Calculated properties

CaPdTe in P6₃/mmc
functional: r2SCAN
calculated E_gap with SO coupling: 0.00 eV

La3ScSb5 in P63/mcm
functional: r2SCAN+rVV10
C11: 115 GPa
C12: 46.2 GPa
C13: 32.2 GPa
C33: 121 GPa
C44: 34.8 GPa

SrNiBN in P4/nmm
functional: r2SCAN
average Bader volume of Sr: 16.3 Å^3
average Bader volume of Ni: 13.0 Å^3
average Bader volume of B: 6.5 Å^3
average Bader volume of N: 16.8 Å^3

GeRuTa in P6̄m2
functional: r2SCAN
C11: 418 GPa
C12: 239 GPa
C13: 100 GPa
C33: 431 GPa
C44: 68.3 GPa

Cu₃In₃Se₈Si in P4̄
functional: r2SCAN+rVV10
average electron effective mass: 0.13 m_0

As₂CuHf₄Ni in Pm
functional: r2SCAN
nickel site moment: 0.11 μB

AuO₆Sm₃ in P1̄
functional: r2SCAN
remark: 4f levels left out
calculated direct band gap deformation potential ∂Eg,dir/∂ln V: -1.66 eV
inverse volume compressibility: 136 GPa

Nb₃Pt₂Ti₃ in R32
functional: r2SCAN
3d orbital population per Ti atom (occupied states): 2.9
occupied Ti 3d band centre relative to EF: -1.56 eV
4d orbital population per Nb atom (occupied states): 4.4
occupied Nb 4d band centre relative to EF: -2.02 eV
5d orbital population per Pt atom (occupied states): 8.7
occupied Pt 5d band centre relative to EF: -4.29 eV